When the (100) surface of T′-La2CuO4 (I4/mmm) (6.0 Å film) is calculated with GGA-PBEsol (remark: doubtful: it includes the strain energy of another functional's geometry), the specific surface energy is 1.25 J m-2. When the (112̄0) surface plane of Ba₂AgAuBi₂ (P6̄m2, hexagonal) (7.5 Å thin film) is calculated with SevenNet-0 (machine-learned potential), the specific surface energy is 0.39 J m-2. We ran LDA on the (010) surface plane of In₂SbBi (P2₁/m, monoclinic) (9.7 Å thin film) (remark: doubtful: it includes the strain energy of another functional's geometry) and found that its specific surface energy is 0.55 J m-2. We ran GGA-PBEsol on the (101) surface plane of MoCo (P4/mmm, tetragonal) (8.5 Å thin film) and found that its specific surface energy is 2.97 J m-2. When the (001) surface plane of PtSnS (P2₁3, cubic) (6.1 Å thin film) is calculated with GGA-PBEsol, the specific surface energy is 0.56 J m-2. When the (10-10) surface of MoGe (P6/mmm) (10.9 Å film) is calculated with LDA (remark: doubtful: it includes the strain energy of another functional's geometry), the specific surface energy is 2.06 J m-2. When the (11-20) surface of GaVGe2 (P3m1) (6.2 Å film) is calculated with GGA-PBEsol (remark: doubtful: the cell's symmetry or starting geometry may have kept it from a lower structure), the specific surface energy is 0.80 J m-2. When the (0001) surface plane of SnO₂ (P3₂21, trigonal) (8.5 Å thin film) is calculated with optB88-vdW, the specific surface energy is 0.95 J m-2. We ran GGA-PBEsol on the (010) surface of TaNbO5 (Cm) (9.6 Å film) (remark: doubtful: it includes the strain energy of another functional's geometry) and found that its specific surface energy is 0.93 J m-2. When the (101̄0) surface plane of BaCP₂ (R3̄m, rhombohedral) (6.0 Å thin film) is calculated with GGA-PBE (remark: doubtful: it includes the strain energy of another functional's geometry), the specific surface energy is 0.17 J m-2. When the (100) surface of Al2GaAs3 (I-4m2) (6.0 Å film) is calculated with GGA-PBE, the specific surface energy is 0.71 J m-2. We ran GGA-PBEsol on the (110) surface of B20 PtAl (P213) (3.4 Å film) and found that its specific surface energy is 1.87 J m-2. When the (0001) surface plane of CrSi2-type TaGe₂ (13.6 Å thin film) is calculated with optB88-vdW (remark: doubtful: it includes the strain energy of another functional's geometry), the specific surface energy is 1.70 J m-2. When the (010) surface plane of ordered RuP₀.₅As₀.₅ (Pmc2₁, orthorhombic) (13.0 Å thin film) is calculated with GGA-PBEsol (remark: doubtful: it includes the strain energy of another functional's geometry), the specific surface energy is 2.28 J m-2. When the (001) surface plane of Li₂MnCoAs₂ (P4̄m2, tetragonal) (12.4 Å thin film) is calculated with GGA-PBE (remark: doubtful), the specific surface energy is 0.33 J m-2. We ran GGA-PBE on the (100) surface plane of β-Ga₂O₃ (12.1 Å thin film) and found that its specific surface energy is 0.47 J m-2. When the (110) surface plane of W₆C₅ (C2/m, monoclinic) (13.1 Å thin film) is calculated with GGA-PBE (remark: doubtful: it includes the strain energy of another functional's geometry), the specific surface energy is 2.19 J m-2. We ran RPBE on the (110) surface plane of CsCl-type MgSc (7.6 Å thin film) (remark: doubtful: it includes the strain energy of another functional's geometry) and found that its specific surface energy is 1.02 J m-2. We ran PBEsol+D3(BJ) on the (0001) surface of In (P63/mmc) (19.4 Å film) and found that its specific surface energy is 0.78 J m-2. Measurements on In (I4/mmm) find a mean surface energy of 0.63 J/m² (generally measured just below melting point). We ran GGA-PBE on the (010) surface of PdPtTe2 (P21/m) (8.0 Å film) (remark: doubtful: it includes the strain energy of another functional's geometry) and found that its specific surface energy is 0.59 J m-2. We ran GGA-PBE on the (100) surface plane of IrNiSi₂ (Pmn2₁, orthorhombic) (7.0 Å thin film) and found that its specific surface energy is 1.98 J m-2. We ran GGA-PBE on the (100) surface plane of CaGa₃Si (I4mm, tetragonal) (9.0 Å thin film) and found that its specific surface energy is 0.50 J m-2. When the (100) surface plane of ZrPtSi₂ (Pmn2₁, orthorhombic) (4.1 Å thin film) is calculated with BLYP (remark: doubtful: it includes the strain energy of another functional's geometry), the specific surface energy is 0.62 J m-2. We ran PW91 on the (111) surface of Pd (Fm-3m) (13.4 Å film) (remark: doubtful: it includes the strain energy of another functional's geometry) and found that its specific surface energy is 1.23 J m-2. When Pd (fcc, Fm-3m) is measured, the mean surface energy is 2.1 J/m². When the (010) surface of FeCoNi (Imm2) (3.5 Å film) is calculated with MEAM (force field), the specific surface energy is 2.14 J m-2. We ran GGA-PBE on the (100) surface plane of Ru₃Pt (Imm2, orthorhombic) (6.8 Å thin film) (remark: doubtful: it includes the strain energy of another functional's geometry) and found that its specific surface energy is 2.90 J m-2. We ran RPBE on the (101̄0) surface plane of hexagonal close-packed Zn (11.4 Å thin film) (remark: doubtful: it includes the strain energy of another functional's geometry) and found that its specific surface energy is 0.44 J m-2. Measurements on Zn (P63/mmc) find a mean surface energy of 0.83 J/m² (solid at melting point). When the (101̄0) surface plane of ordered Na₀.₇₅Li₀.₂₅I (R3̄m, rhombohedral) (5.2 Å thin film) is calculated with PET-OMat-S (machine-learned potential), the specific surface energy is 0.15 J m-2. We ran r2SCAN+rVV10 on the (100) surface of KAlF4 (I-4m2) (7.3 Å film) and found that its specific surface energy is 0.28 J m-2. When the (112̄0) surface plane of WZ InP (14.7 Å thin film) is calculated with PET-MAD-S 1.6 (machine-learned potential), the specific surface energy is 0.65 J m-2. Measurements on InP (F-43m) find a surface energy of 0.86 J/m² (single crystal, (110) face, indentation bend fracture). We ran PET-OMat-S (machine-learned potential) on the (101̄0) surface plane of MgZn2-type ScOs₂ (13.4 Å thin film) and found that its specific surface energy is 2.31 J m-2. When the (101) surface plane of Zr₄AuP (P4/mcc, tetragonal) (6.2 Å thin film) is calculated with GGA-PBEsol, the specific surface energy is 1.82 J m-2.